Calculated properties

RPBE predicts that diffusion of the Si vacancy along the (211) twin boundary in C11b WSi2 (remark: not checked against measurements) has a segregation energy from the same defect in bulk WSi2 (negative if bound) of -0.47 eV.